Calculated properties

crystal	symmetry	case	functional	remark	result
Ba2TiMnSe6	P-3m1	+0.75% biaxial strain in the (0001) plane	DFT (PBEsol)	not the ground state	net moment 0.28 μB/atom
Mo2CuRuNi2Ga2	C222	-	PET-OMat-S (machine-learned potential)	-	energy of formation -0.04 eV/atom
GaBiIn2S6	Cm	-	MACE-MPA-0+D3(BJ) (machine-learned potential)	-	energy of formation -0.58 eV/atom
NiV	Pm-3m	on the lattice of MoV	DFT (PBEsol)	without LO-TO splitting	top optical phonon 118 cm-1
MgGeTe2	R-3m	-	r2SCAN meta-GGA	-	lowest optical phonon at the zone centre (negative if imaginary) 27.58 cm⁻¹
Si3CN4	Pm	-	PBEsol+D3	doubtful: it includes the strain energy of another functional's geometry	energy of mixing from CN and SiN in the Pnnm structure 186.4 meV/atom
Co2Al2Si	P-3m1	+2% uniaxial strain along [0001]	HISS	-	volume 12.4 Å³/atom
V2InC	P63/mmc	-	DFT-LDA	-	density of states within about 0.2 eV of the Fermi level 0.600 states/eV per atom
MoNi3	I4/mmm	on the lattice of MoPt3	r2SCAN meta-GGA	without LO-TO splitting	top optical phonon 133 cm-1
half-Heusler LiMgBi	F-43m	-	DFT-LDA	-	volume 24.7 Å³/atom
Mg6AgGa2	P-62m	-	PET-OMat-S (machine-learned potential)	without LO-TO splitting	top optical phonon 255 cm-1
ScCoZn	Imma	-	HSE06 hybrid DFT	-	lowest optical phonon at the zone centre (negative if imaginary) -54.90 cm⁻¹
KAg2Cu3P2	R-3m	-	PET-OMAD-S (machine-learned potential)	-	shear modulus (Hill average) 20.29 GPa; Young's modulus (Hill average) 49.82 GPa; elastic constant C11 102.7 GPa; elastic constant C12 41.60 GPa; elastic constant C13 17.48 GPa; elastic constant C33 19.10 GPa
Y2N	R-3m	on the lattice of In2N	HSE06 hybrid DFT	without LO-TO splitting	top optical phonon 458 cm-1
Al2In2BiAsSb2	Fmm2	-	DFT-LDA	doubtful: the gap is so narrow that the bands may be inverted	mean electron mass 0.02 m_e
Cs2YbCl4	I4/mmm	+0.75% biaxial strain in the (001) plane	SevenNet-0+D3(BJ) (machine-learned potential)	-	energy relative to the unstrained cell 0.573 meV/atom; mean in-plane stress, positive in tension 0.347 GPa